First-principles data

surface reaction IrCl(CO)3_ads → IrCl(CO)2_ads + CO_ads on Ir(111) with a B precoverage of 21.3 × 10¹⁴ atoms/cm², simulation cell of 1.03 nm² in the surface plane by harmonic transition-state theory on RPBE//rev-vdW-DF2 (remark: the barrier may be too high, as the path starts above the reactants' lowest state; the search may have missed a lower arrangement of the layer; may be too fast, as any rise to the separated fragments isn't counted) => log10 of the reactive sticking coefficient at 300 °C -2.7
surface reaction SiH3Cl(ads) → SiH3(ads) + Cl(ads) on Ni/Si-terminated NiSi(111) initially covered with CO at 8.6 per nm², simulation cell of 1.16 nm² in the surface plane by harmonic transition-state theory on optB88-vdW//rev-vdW-DF2 (remark: the same calculation in rev-vdW-DF2 missed its lab check on clean surfaces' barriers; the barrier may be too high, as the path starts above the reactants' lowest state; the surface itself rearranges; the layer rearranges into a higher form than its reference, and a lower one may exist) => log10 γ (reaction probability per gas-phase collision with the surface, no blocking by the layer, 300 °C) -17.6